formula  case  theory  remark  result
rearranged NH2- and NH-terminated amorphous Si3N4 surface at an adsorbed HCl coverage of 3.4 nm⁻²  removal of one surface atom as NH3(g), 1.16 nm² surface cell  r²SCAN+rVV10  not checked against measurements; a rebuilt layer, which a real surface needn't reach; an upper bound; one patch of a glass that a learned potential made; the starting surface has a lower form  energy required for removal at the least strongly held site found, any ligands being taken from the surface 1.35 eV
freestanding (111)-oriented HfO2 thin film 3 cation layers thick, cut from the ferroelectric orthorhombic Pca2_1 phase  top and bottom surfaces each losing 4 O per 45 Å² cell and gaining 2 F per O lost, polar direction c  r²SCAN+rVV10  not checked against measurements; it may have no barrier to the lower form; only metastable  polar displacement in the middle of the film as a fraction of the bulk value, along the bulk displacement direction 77 %; mid-film cation–anion polar displacement (in-plane magnitude) 0.194 Å; mid-slab polar offset of cations from anions in the direction of the positive surface 0.118 Å
Si(100)-(2×1), with one H on each dimer atom  etch step (*Si)2(*SiH)SnH + H2O2(g) → (*Si)2SnH(OH) + *SiH(OH) (H2O2 breaking the Sn-Si dimer bond; Sn in place of the reacting Si atom), 1.18 nm² cell  r²SCAN+rVV10  its k-points omit Γ, so the gap may be too wide  energy of the highest occupied state of the initial slab, referenced to vacuum -5.16 eV; slab LUMO energy vs. vacuum before the reaction step -3.50 eV
amorphous In2O3  O atom (bonded to 3 In; 3.27 Å from the defect) (the lower in coupling of 2 such) at interstitial H (charge -1; as a hydroxyl; nearest metals In at 2.7 Å, In at 2.8 Å, In at 2.9 Å, In at 3.2 Å and In at 3.7 Å)  DFT (r2SCAN)  such values missed their lab check; a learned potential made the glass; metals trap two of the electrons, and in HSE06 such forms are almost never as stable as charge +1  nuclear quadrupole coupling constant C_Q of ¹⁷O 6.20 MHz; electric field gradient asymmetry parameter 0.17
interstitial Cu near the a-HfO2/a-In3GaZn2O8 interface  0.5 Å deep in a-In3GaZn2O8 from interface 2, coordination 4 O + 1 Zn (q = +3), 2 O + 1 Zn (q = +1)  TASK  one site in one model; includes a wider rearrangement of the stack; not converged with the cell's size  effective electron correlation energy, U_eff, of the defect in charge state +2 1.25 eV
α-cristobalite SiO2(101) surface with 4.9 single silanol groups/nm²  reaction La-O-H* + TiCl4 → La-O-TiCl3* + HCl (next cycle's ligand exchange; following O-H* + LaCp3 → O-La(C5H5)2* + CpH and then O-La(C5H5)2* + H2O → O-La(C5H5)(OH)* + CpH and then O-La(C5H5)(OH)* + H2O → O-La(OH)2* + CpH; the grafted La is bonded to two O and two OH of the surface), 1.63 nm² supercell  HSE06-D3(BJ)//r²SCAN+rVV10  the starting surface has a lower form  E_LUMO of the reacted slab vs. vacuum (any gas-phase product removed) -3.38 eV
fourth intermediate in the aqueous cleavage of the Si-N bond of Si(NH2)3-N(SiH3)2 (a cluster model of silicon nitride) by HF with H3PO4  3 further explicit waters, etchant at 1 mol/L, its parts already together, associative path; at this point: adduct  B3LYP-D4/C-PCM  -  Si(central)–N(leaving) bond length 1.725 Å; silicon–oxygen distance in the new bond 1.639 Å; angle between the newly bound group and the leaving group at the reaction center 115 degrees
In-Zn-O in the amorphous phase (In:Zn at. ratio 1:2)  interstitial H (charge +1)  DFT (r2SCAN)  not checked against measurements; a learned potential made the glass; without the cell's charged background, about 0.2 eV higher per unit of positive charge; with the core hole its sign may differ; some sites aren't minima in HSE06; some sites include a lasting rearrangement of the glass  ΔBE(O 1s) (initial state, with defect minus without for the same atoms, mean over non-OH O at r ≤ 4 Å from the defect, 27-site average) 0.08 eV; initial-state O 1s BE shift (avg. over non-OH O within 4 Å of the defect vs. same atoms without it, min. of 27 sites) -0.20 eV; initial-state O 1s core-electron binding energy shift (ΔCEBE) from the same atoms in the defect-free host, averaged over non-hydroxyl O within 4 Å of the defect, maximum of 27 sites sampled 0.19 eV
amorphous Ga-Zn oxide (Ga:Zn = 5:1)  O atom (bonded to 3 Ga; 2.66 Å from the defect) at an O vacancy with one H 2.4 Å away (charge -1; as H on metal; the missing O was bonded to 3 Ga; the metals nearest to the vacant site are Ga at 1.5 Å, Ga at 1.7 Å, Ga at 2.1 Å, Ga at 3.1 Å and Zn at 3.4 Å)  DFT (r2SCAN)  such values missed their lab check; a learned potential made the glass; metals trap two of the electrons  nuclear quadrupole coupling constant C_Q of ¹⁷O 5.58 MHz; electric field gradient asymmetry parameter 0.56
the reaction Mo(CH2CHCH2)Cp(CO)2* → MoCp(CO)2* + CH2CHCH2* on Mo(110) precovered with 9.1 CO per nm²  1.75 nm² cell  harmonic transition-state theory on optB88-vdW//rev-vdW-DF2  the same calculation in rev-vdW-DF2 missed its lab check on clean surfaces' barriers; the barrier may be far too high, as the path may not begin at the reactant's lowest pose; any barrier to entering the layer is left out; may be too fast, as any rise to the separated fragments isn't counted  log10 of the reactive sticking coefficient at 300 °C, neglecting site blocking by the layer 0.0
polar orthorhombic (Pca21) Hf0.5Zr0.5O2 with Lu on 6.25% of the cation sites and compensating vacancies on 1.56% of the O sites  (111) film at +2% biaxial strain, one quasi-random Hf15Zr15Lu2O63 cell, uniform polarization reversal with the polar and spacer layers swapping roles  DFT-LDA  not checked against measurements  energy barrier for polarization reversal 26.9 meV per formula unit; energy of the polarization-reversed state with respect to the starting state, for a fixed dopant arrangement 8.7 meV per formula unit; P_s along c (ΔP/2) 46.4 μC/cm2
intermediate of the gas-phase silylation Ir(cod)Cp + SiH4 → Ir(SiH3)(cod) + CpH  singlet, whose only reacting bonds are the old Ir-C and the new Ir-Si; cod: 1,5-cyclooctadiene  PBE0-D3(BJ)//ωB97X-D3(BJ)  not checked against measurements  relative enthalpy at 298 K (vs. separated reactants) 38.9 kJ mol⁻¹